DFT results

the reactant complex of the gas-phase ligand exchange SnCl2 + Al(C2H5)3 → Sn(C2H5)Cl + Al(C2H5)2Cl, singlet; ωB97X-D3(BJ); length of the Sn–Cl bond that is cleaved in the reaction 2.45 angstrom; Mayer bond order of the reaction's scissile Sn–Cl bond 0.75; length of the Al–C bond that is cleaved in the reaction 2.00 angstrom; Mayer bond order of the reaction's scissile Al–C bond 0.96; r(Sn–C) for the bond made in the reaction 3.39 angstrom; Mayer bond order for the tin–carbon bond established in the course of the reaction 0.05
insertion reaction SnCl4 + SiHCl → Sn(SiHCl2)Cl3 in the gas phase; ωB97X-D3(BJ); tin–chlorine distance across the broken bond in the product 3.67 angstrom; residual Sn···Cl Mayer bond order in the product after cleavage of that bond 0.03; r(Sn–Si) for the bond formed in the product 2.53 angstrom; Sn-Si Mayer BO (bond formed, product) 0.84; r(Si–Cl) for the bond formed in the product 2.03 angstrom; Si-Cl Mayer BO (bond formed, product) 1.22
transition state for the gas-phase protolysis reaction SnCl2 + PH3 → Sn(PH2)Cl + HCl, on the S = 0 spin surface; ωB97X-D3(BJ); r_Sn–Cl (breaking bond) 2.74 angstrom; MBO of the breaking Sn–Cl bond 0.43; r_H–P (breaking bond) 1.81 angstrom; MBO of the breaking H–P bond 0.37; length of the forming Sn–P bond 2.58 angstrom; Sn–P Mayer bond order (forming bond) 0.81
the product complex of the gas-phase ligand exchange SnH3Cl + AlH3 → SnH4 + AlH2Cl, singlet; ωB97X-D3(BJ); length of the Sn–Cl bond that is cleaved in the reaction 3.39 angstrom; Mayer bond order of the reaction's scissile Sn–Cl bond 0.07; length of the Al–H bond that is cleaved in the reaction 1.90 angstrom; Mayer bond order of the reaction's scissile Al–H bond 0.25; r(Sn–H) for the bond made in the reaction 1.75 angstrom; Mayer bond order for the tin–hydrogen bond established in the course of the reaction 0.68